{"formula": "tetragonal Ca₂Ni₃P₄", "sg": "P4̄m2, no. 115", "case": "neutral calcium vacancy (V_Ca), 36-atom supercell", "xc": "HSE", "density of states within about 0.4 eV of the Fermi level [states/eV per atom]": 0.383}
{"formula": "ScAgTe2", "sg": "P-3m1", "xc": "HISS+SOC", "calculated smallest direct gap [eV]": 1.785}
{"formula": "tetragonal WMo₅Al₂", "sg": "P4̄m2, no. 115", "xc": "HSEsol", "density of states within about 0.4 eV of the Fermi level [states/eV per atom]": 0.350}
{"formula": "orthorhombic HfWSi(100) surface", "sg": "Pnma, no. 62", "case": "10.3 Å thick film", "xc": "GGA-PBEsol", "surface energy [J/m²]": 3.41}
{"formula": "monoclinic Sn₂Ge₄SeTe₅", "sg": "Pm, no. 6", "xc": "r²SCAN", "lattice constant a [Å]": 4.545, "lattice constant b [Å]": 4.238, "lattice constant c [Å]": 18.49}
{"formula": "monoclinic Ga₄Al₂N₅P", "sg": "Cm, no. 8", "case": "phosphorus-site sulfur (S_P), 1 out of 6", "xc": "HSE", "remark": "doubtful: it includes the strain energy of another functional's geometry", "substitution energy [eV]": -0.07}
{"formula": "InGa5P3Sb3", "sg": "P1", "case": "neutral Sb-on-Ga antisite (site 5 of 5), 24-atom cell, from the pure elements", "xc": "TPSS", "remark": "doubtful: it includes the strain energy of another functional's geometry", "formation energy [eV]": 1.97}
{"formula": "triclinic Pt₅S₄Se₃Te₃", "sg": "P1, no. 1", "xc": "r2SCAN+D3(BJ)", "density of states within about 0.4 eV of the Fermi level [states/eV per atom]": 0.227}
{"formula": "tetragonal RbK₂PtO₄(100) surface", "sg": "I4̄m2, no. 119", "case": "6.3 Å thick film", "xc": "r2SCAN+D3(BJ)-ATM", "density of states within about 0.2 eV of the Fermi level [states/eV per atom]": 1.486}
{"formula": "BaPt2Ga2", "sg": "P4/nmm", "xc": "MACE-MPA-0 (machine-learned potential)", "volume [Å³ per atom]": 21.6}
{"formula": "monoclinic CoPtGe₂", "sg": "P2₁/m, no. 11", "case": "neutral cobalt-on-platinum antisite defect (Co_Pt), supercell size: 32 atoms, reference: pure elements", "xc": "r²SCAN", "formation energy [eV]": 1.14}
{"formula": "monoclinic TiMo₂S₃Se₃", "sg": "Cm, no. 8", "xc": "HSE06+D3(BJ)", "remark": "doubtful", "calculated widest gap near the Fermi level [eV]": 0.573}
{"formula": "chalcopyrite AgAlSe₂", "case": "selenium-site sulfur (S_Se), 1 out of 16", "xc": "LDA", "remark": "doubtful: it includes the strain energy of another functional's geometry", "substitution energy [eV]": -0.52}
{"formula": "tetragonal NbPt₃Al₂(101) surface", "sg": "P4/mmm, no. 123", "case": "10.9 Å thick film", "xc": "EV93", "work function [eV]": 3.99}
{"formula": "trigonal TlMnAsI₆(112̄0) surface", "sg": "P312, no. 149", "case": "14.6 Å thick film", "xc": "r²SCAN", "calculated band gap [eV]": 1.72}
{"formula": "CuNbO3", "sg": "P-1", "case": "Zn substituting for Cu, 1 in 6", "xc": "r²SCAN", "lattice constant a [Å]": 5.242, "lattice constant b [Å]": 5.242, "lattice constant c [Å]": 5.430, "change in volume per atom [%]": -0.405}